DFT results

RPBE//rev-vdW-DF2 run on *N2O → *N2 + *O over Ru(0001) (remark: not checked against measurements) finished: reaction energy for separately adsorbed reactants and products = -3.04 eV